Calculated properties

surface-bound CH3CH(CH3)NCHCNC(CH2)CH3 on silicon-terminated NiSi2(111); rev-vdW-DF2; shortest interfacial C–Si bond, adsorbate C to surface Si: 1.93 angstrom; shortest interfacial C–Ni bond, adsorbate C to surface Ni: 2.21 angstrom; shortest interfacial N–Si bond, adsorbate N to surface Si: 1.82 angstrom; r_max(C–C), adsorbate-internal bonds: 1.53 angstrom; maximum C–N bond distance in the adsorbate: 1.49 angstrom
GaAs in F-43m, ordered alloy with S on 1 of 8 As sites, neutral Ga8As7S cell of symmetry F-43m, in tension along [111], other stresses relaxed; r²SCAN; transverse strain along [1-10] at 11.9% tensile strain: -1.9 %; transverse strain along [1-10] at 12.5% tensile strain: -1.9 %; transverse strain along [1-10] at 15% tensile strain: -2.1 %
β-Si3N4 in P63/m, C on Si's site next to O on N's site, charge +1, Cs symmetry, local vibrational mode: the 3rd highest of 3, in a phonon gap; r²SCAN (remark: may lie within the host's longitudinal optical band); fraction of the mode's kinetic energy localized on the defect's C atom: 0.15; kinetic energy fraction of the mode localized on a Si neighbor at 1.65 Å from the defect O: 0.11; kinetic energy fraction of the mode localized on a Si neighbor at 1.64 Å from the defect O: 0.11; fraction of the mode's kinetic energy localized on the defect's O atom: 0.10; mode kinetic energy fraction on N at 1.41 Å from the defect C atom (higher value of 2 such neighbors): 0.06; KE(N)/KE(mode) for N at 1.41 Å from defect C (lower ratio of 2 such atoms): 0.06
amorphous InGaZnO_x (In/Ga/Zn molar ratio 4/1/1), O atom (bonded to 2 In and 2 Ga; 3.51 Å from the defect) at interstitial H (charge +1; as a hydroxyl; nearest metals In at 2.7 Å, In at 2.7 Å, In at 2.8 Å, In at 3.0 Å and In at 3.1 Å); r²SCAN (remark: not checked against measurements; a learned potential made the glass; the structure isn't a minimum in HSE06; includes a lasting rearrangement of the glass; without the cell's charged background, about 0.2 eV higher per unit of positive charge; with the core hole its sign may differ); initial-state contribution to the O 1s binding energy shift from the average over O atoms in the defect-free film: 0.71 eV; change in the atom's initial-state O 1s binding energy on introducing the defect: 0.29 eV
SiGe (F-43m) with Al on 3.7% of the Ge sites (8.7×10²⁰ cm⁻³), ordered alloy, periodic array of neutral dopants, at the undoped r2SCAN lattice, no spin-orbit coupling; HSE06 on r2SCAN geometries (remark: not checked against measurements); hole Fermi energy E_v − E_F of the undoped host at equal hole density in the rigid-band approximation: 0.323 eV; rigid-band density of states at the Fermi level of the undoped host at the same hole concentration: 4.3e+21 per eV per cm³
gaseous IrO4, name: iridium tetroxide; ωB97M-V//ωB97X-D3(BJ) (remark: not checked against measurements; unsure, as CCSD(T) disagrees; the double hybrid and the other functionals disagree); vertical ionization potential: 10.61 eV
Ti2SnC MAX phase in P63/mmc, structure optimized with r2SCAN; r2SCAN + SOC + Boltzmann transport with a constant relaxation time (remark: the same calculation in r2SCAN missed its lab check on Hall coefficients for a constant mean free path; so anisotropic that a polycrystal's value can lie far from the mean); ordinary low-field Hall coefficient R_H for B ∥ a at 295 K (negative for electrons): -3.78 ×10⁻¹⁰ m³/C; 295 K low-field ordinary Hall coefficient (B along c, electrons negative, holes positive): -1.26 ×10⁻¹⁰ m³/C; orientationally averaged weak-field ordinary Hall coefficient at 295 K: -2.94 ×10⁻¹⁰ m³/C
clean p(2×2)-reconstructed Si0.5Ge0.5(100) surface with asymmetric dimers, B2H6 adsorbed, 1.22 nm² surface unit cell, gas-phase pressure of 10 Pa; transition-state theory on rev-vdW-DF2//r2SCAN+rVV10 (remark: not checked against measurements; one random arrangement of the alloy); log10 of the fractional coverage of physisorbed or chemisorbed intact molecules in equilibrium with the gas at 250 °C, not counting reactions: -8.1
gaseous Ir(EtCp)(CO)2, name: dicarbonyl(ethylcyclopentadienyl)iridium; B2GP-PLYP-D3(BJ)//ωB97X-D3(BJ) (remark: not checked against measurements); vertical ionization potential: 7.50 eV; adiabatic IE: 7.33 eV; adiabatic electron affinity (EA_a): 0.29 eV; anion VDE: 1.16 eV
gas-phase ion-pair formation e⁻ + ZnMe(hfac) → ZnMe⁺ + hfac⁻ + e⁻, hfac: hexafluoroacetylacetonato; ωB97M-V//ωB97X-D3(BJ) (remark: not checked against measurements); thermodynamic energy threshold E_thr at 0 K: 7.71 eV
R-stacked bilayer MoSe2 halfway between the AbA BcB and AbA CaC stackings, biaxially strained by -4%, stacking written from the bottom layer up, anion sites capitalized; r2SCAN+rVV10 (remark: not checked against measurements); energy difference ΔE with respect to the AbA BcB stacking order: 12.37 meV per unit cell; perpendicular distance between facing atomic planes of neighbouring layers: 3.430 angstrom
aqueous cleavage of the Ge-Ge bond of Ge(GeH3)(OH)2-GeH3 (a cluster model of germanium) by HF with HCl, associative reaction path, 1 M etchant as a preformed complex, 3 added explicit waters; ωB97M-V/SMD//B3LYP-D4 (remark: this method missed its lab check); ΔE_elec of the product complex vs. separated reactants: -77.0 kJ/mol
the aqueous cleavage of the Ge-Si bond of GeHF2-SiH3 (a cluster model of SiGe) by HF2⁻, 3 further explicit waters, etchant at 1 mol/L, associative path; r2SCAN-D4/SMD//B3LYP-D4 (remark: this method missed its lab check); G(reactant complex) − G(separated reactants) at 25 °C: 21.9 kJ/mol; ΔG(INT1, adduct) at 25 °C relative to separated reactants: 2.3 kJ/mol; ΔG‡ of TS2 measured from the separated reactants at 25 °C (Ge–F formation with 2 H transfers): 60.1 kJ/mol; second-intermediate free energy referenced to the free reactants (adduct, 25 °C): 44.6 kJ/mol; Gibbs free energy of TS3 (Ge-Si bond cleavage and H transfer) relative to the separated reactants at 25 °C: 129.7 kJ/mol; product-complex free energy at 25 °C, referenced to the free reactants: -22.8 kJ/mol
breakup of the free negative ion TaOCl⁻ into TaCl⁻ and O fragments; ωB97M-V//ωB97X-D3(BJ) (remark: not checked against measurements); energy change on dissociation at 0 K: 8.47 eV
bare (110) face of RuAl, surface Al atom (bonded to 6 Ru and 2 Al, and to F of the adsorbate; 0.1 Å above the adsorbate-free surface's top heavy atom; one of 2 alike) beside intact adsorbed WF6, at a coverage of 1.00/nm²; PBEsol ΔSCF on r2SCAN+rVV10 geometries (remark: its lab check passed, but had no case like this; partly dissociated, with a bond stretched by over 18%; at best metastable, as a reacted form is lower); ΔBE(Al 2p3/2) vs. the substrate peak: 0.77 eV
HCl adsorbed on hydroxylated bixbyite In2O3(111), with 3.4 bridging OH per nm², coverage 0.56 per nm², reacted: split into Cl (on In) and H (on O), 1 Cl-H bond opened; ωB97M-V//r2SCAN+rVV10 (remark: not checked against measurements; other products may be lower); reactive chemisorption energy, gas-phase reference (negative = exothermic): -1.97 eV